Computed values

crystal, space group, theory, mean plasma frequency [eV]
hexagonal YZnSn, P63/mmc, "r²SCAN+rVV10, from the Fermi surface", 2.29
LuRu2P2, I4/mmm, "r²SCAN, from the Fermi surface", 4.39
orthorhombic Fe13Ga3, Amm2, "r²SCAN, from the Fermi surface", 4.48
monoclinic Cs2Hf3Se6, C2/m, "r²SCAN+rVV10, from the Fermi surface", 3.06
hexagonal ZrNiIr, P63/mmc, "r²SCAN, from the Fermi surface", 4.42
monoclinic Co2In3, C2/m, "r²SCAN, from the Fermi surface", 2.73
rhombohedral Ag2Br3, R-3c, "r²SCAN+rVV10, from the Fermi surface", 2.11
rhombohedral Zr2CN, R-3m, "r²SCAN, from the Fermi surface", 6.05
hexagonal Pd2AsTe, P-6m2, "r²SCAN, from the Fermi surface", 5.85
monoclinic FeNiAs, Pm, "r²SCAN, from the Fermi surface", 1.01
orthorhombic Cr5Si, Cmmm, "r²SCAN, from the Fermi surface", 2.11
Nb2SnC MAX phase, -, "r²SCAN, from the Fermi surface", 5.43
cubic BaAgGa, P213, "r²SCAN, from the Fermi surface", 1.59
orthorhombic Y5Ge2Sb2, Cmce, "r²SCAN, from the Fermi surface", 1.81
orthorhombic Sc2SiAs, Cmcm, "r²SCAN, from the Fermi surface", 2.86
orthorhombic SrRhAl4, Pmma, "r²SCAN, from the Fermi surface", 3.97
trigonal CsSn6Te8, P-3, "r²SCAN+rVV10, from the Fermi surface", 1.76
orthorhombic RuB4, Pmmn, "r²SCAN, from the Fermi surface", 2.53
cubic CaAg2In, Fm-3m, "r²SCAN, from the Fermi surface", 6.42
orthorhombic ordered Ba0.5Sr0.5, Cmmm, "r²SCAN, from the Fermi surface", 2.10
hexagonal BaTaSe3, P63/mmc, "r²SCAN+rVV10, from the Fermi surface", 2.36
orthorhombic YCoSi2, Cmcm, "r²SCAN, from the Fermi surface", 4.65
monoclinic ordered Ta0.3Nb0.7, C2/m, "r²SCAN, from the Fermi surface", 7.16
ZrIr, Pm-3m, "r²SCAN, from the Fermi surface", 7.50
orthorhombic Ca2AlGe, Amm2, "r²SCAN, from the Fermi surface", 2.57
monoclinic Nb2PdSe6, C2/m, "r²SCAN+rVV10, from the Fermi surface", 1.83
alpha-Sr2VO4, -, "r²SCAN, from the Fermi surface", 2.23
orthorhombic CuHg2Te3, Imm2, "r²SCAN+rVV10, from the Fermi surface", 3.20
tetragonal Ti3Si2, P4/mbm, "r²SCAN, from the Fermi surface", 3.45
hexagonal Ta3GeC2, P63/mmc, "r²SCAN, from the Fermi surface", 4.76
tetragonal HoCu2Ge2, I4/mmm, "r²SCAN+rVV10, from the Fermi surface", 4.76
tetragonal Ti4Re3Ni, P4/mmm, "r²SCAN, from the Fermi surface", 4.60